Computed values

HfIr6Ga5 [No. 71], neutral H in an interstitial position (H_i), 24-atom cell, chemical potentials of the pure elements by DFT (PBEsol) => energy of formation 0.66 eV
Ti2Ni2Zn3 [No. 166] by r2SCAN+rVV10 => DOS within ~0.2 eV of EF 0.391 states/eV per atom
W2RuCuAl4 [No. 25], neutral antisite Cu on the W sublattice (Cu_W) (14-fold site), cell size N_atoms = 32 by r2SCAN+SOC => DOS within ~0.4 eV of EF 0.420 states/eV per atom
Hf2TiN2(001) surface [No. 12], thickness t = 11.3 Å by HSE06 hybrid DFT (remark: doubtful: it includes the strain energy of another functional's geometry) => specific surface energy 2.47 J/m2
TaFe(110) surface [No. 221], thickness t = 6.4 Å by PET-OMat-S (machine-learned potential) => specific surface energy 2.27 J/m2
InAl5P2As4 [No. 6] by r2SCAN0 => calculated widest band gap in the vicinity of the Fermi level 2.566 eV, calculated energy of the lowest unoccupied state relative to the highest occupied state 2.566 eV
orthorhombic dicalcium stannate (Ca₂SnO₄) [Pbam], Re dopant on a Sn site, site fraction 1/4 by r2SCAN+D3(BJ) => cell spin magnetic moment 3 μ_B, largest on-site spin moment 1.735 μ_B
Al3As2Sb [Pmn21], Sn substituting for Al (next to 4 As), 1 in 12 by r2SCAN meta-GGA => a 4.191 Å, unit cell dimension b 12.51 Å, unit cell dimension c 5.848 Å, average distance from the dopant site to its 4 nearest neighbors 2.706 Å, volume change per atom 2.523 %
Fe3Pt4Ni5 [P-4m2], neutral C interstitial, 48-atom cell, from the pure elements by r2SCAN meta-GGA => energy of formation 1.78 eV
Ni6Mn5Fe [No. 12] by r2SCAN meta-GGA (remark: doubtful: it relaxed to a cell whose proportions differ from the given one's by over 8%) => magnetic moment 2.23 μ_B/atom
ordered LaNiGe0.5Si0.5 [No. 187] by DFT (PBEsol) => elastic constant C33 126.6 GPa, elastic constant C44 32.37 GPa, Poisson's ratio (Hill) 0.366, vL (polycrystal) 4.464 km s⁻¹, isotropic aggregate VS 2.054 km s⁻¹, θD from elastic constants 253.0 K
YIn2SnSe4 [No. 10], Sb atom occupying a Sn lattice site (Sb_Sn), 1 out of 4 by HISS => DOS within ~0.4 eV of EF 0.177 states/eV per atom
Hf3TiIn(010) surface [No. 63], thickness t = 11.3 Å by r2SCAN meta-GGA => WF 4.20 eV
Co6Pd(11-20) surface [No. 166], thickness t = 5.0 Å by PET-OMat-S (machine-learned potential) => specific surface energy 2.12 J/m2
Ba2AgGa4Ge3 [P-4m2], neutral Ga vacancy (site 1 of 3), 30-atom cell by HSE06 hybrid DFT => DOS within ~0.4 eV of EF 0.273 states/eV per atom
SnSi2Ge3 [No. 25], Ga atom occupying a Sn lattice site (Ga_Sn) (site 2 of 2), 1 out of 8 by AM05 (remark: doubtful: it includes the strain energy of another functional's geometry) => ΔE_sub -0.16 eV
Ca2Au2AsSb [P3m1], (11-20) surface, 6.8 Å film by SevenNet-0 (machine-learned potential) => specific surface energy 0.50 J/m2
La3In2Ga2 [C2/m], (001) surface, 7.8 Å film by r2SCAN+SOC (remark: doubtful: it includes the strain energy of another functional's geometry) => specific surface energy 0.86 J/m2
Fe5B2(100) surface [No. 65], thickness t = 4.3 Å by HSE06 hybrid DFT => calculated energy gap 0.00 eV
Y3Sb2S [No. 164] by PET-OMAD-S (machine-learned potential) => cell volume per atom 25.6 Å3/atom
Nb12Al3Sn [Pmmm], neutral Al vacancy (site 1 of 2), 32-atom cell by r2SCAN meta-GGA => average outward breathing displacement of the defect's nearest neighbours 0.014 Å, maximum change in position of a host atom 0.036 Å
Pd3As [P1], Si substituting for As, 1 in 8 by DFT-LDA (remark: doubtful: it includes the strain energy of another functional's geometry) => ΔE_sub -1.21 eV
Hf6FeCo2N6 [No. 69] by PET-OMat-S (machine-learned potential) => cell volume per atom 11.7 Å3/atom
BaRh6Ge4 [No. 187], neutral antisite Ba on the Rh sublattice (Ba_Rh) (5-fold site), 33-atom cell, chemical potentials of the pure elements by r2SCAN meta-GGA => energy of formation 4.55 eV